## monolayer WSe2 capped with amorphous HfO2, O atom (bonded to 3 Hf at 2.04 to 2.16 Å; 3.1 Å from the defect's centre; 6.1 Å into the amorphous HfO2 from the other interface) at an O vacancy (charge 0; 6.4 Å into the amorphous HfO2 from the interface) in a stack
r²SCAN ΔSCF on HSE06+D3(BJ) geometries results
remark: atoms' shifts narrowly missed their lab check; one small model of the interface
core-level O 1s binding-energy shift (relative to the mean line inside the amorphous HfO2 without the defect): -0.06 eV

## 4H-SiC (P63mc), Be on Si's site next to interstitial F, 4H polytype, charge 0, spin 1/2, on the hexagonal site of Si, about Cs symmetry, nucleus: Si with 4 C at 1.88 to 1.89 Å, 4.54 Å from the atom with the most spin
DD-PBE0 on HSE06 geometries results
net spin on the atom (in its Voronoi cell): 0.009 electrons

## monoclinic P21/c Hf0.5Zr0.5O2 co-doped with Y (6.25%) and P (6.25%) on the cation sublattice, fully relaxed Hf14Zr14Y2P2O64 supercell, one special quasi-random structure
LDA results
mean static permittivity (at fixed strain): 17.7
lowest principal static permittivity (at fixed strain): 15.1
middle principal static permittivity (at fixed strain): 17.5
highest principal static permittivity (at fixed strain): 20.5

## beta-Si3N4 (P63/m), Hf on Si's site next to interstitial O, net spin 1 μB at charge -1 and 0 μB at charge -2, in a metastable form at charge -2
r²SCAN results
remark: one charge is never the lowest (negative U); such barriers missed their lab check, and real ones can be far lower
classical capture barrier from the configuration-coordinate curves (electron capture at charge -1): 0.50 eV
Marcus capture barrier (electron capture at charge -1): 0.87 eV
Marcus capture barrier (hole capture at charge -2): 0.06 eV

## AlN(0001) covered by 3/4 ML OH + 1/4 ML H2O at Al atop sites, band of the Al-O stretch of OH2 bonded to Al (mixed with the motion of the slab's own bonds; 3 modes per cell), A_cell = 1.0 nm²
rev-vdW-DF2 results
remark: the slab has an unscreened polarization field
harmonic wavenumber (intensity-weighted mean): 591 cm-1

## bare wurtzite ZnO(10-10), ordered monolayer of the amine C18H39N (R-NH2 → RNH2*, R = octadecyl)
r²SCAN+rVV10 on rev-vdW-DF2 geometries results
remark: not checked against measurements; a small difference, which magnifies errors
reaction energy per added molecule (on going from 2.98 to 3.98 per nm², negative if favourable): -2.7 eV
reaction energy per added molecule (on going from 3.98 to 4.47 per nm², negative if favourable): -2.3 eV

## reaction Hf(NH2)CpCl3* → HfCpCl3* + NH2* on Hf/N-terminated HfN(100)
rev-vdW-DF2 results
Hf-N distance in the transition state (breaking bond): 2.92 Å
magnitude of the transition state's imaginary frequency (rigid slab): 220 cm-1
net Bader charge on the adsorbate in the transition state: -1.28 e
zero-point correction to the forward barrier: -0.01 eV

## indium gallium zinc oxide InGaZnO4 (P2/m, monoclinic), V_Zn-N_O complex, ordered cation arrangement, O site bonded to 2 Ga and 2 Zn at 1.99 Å on average, net magnetization 2 μB (q = +1), 1 μB (q = 0)
DD-r²SCAN results
remark: one charge is never the lowest (negative U)
transition level above valence band (+1/0): 2.96 eV
transition level below conduction band (+1/0): 1.13 eV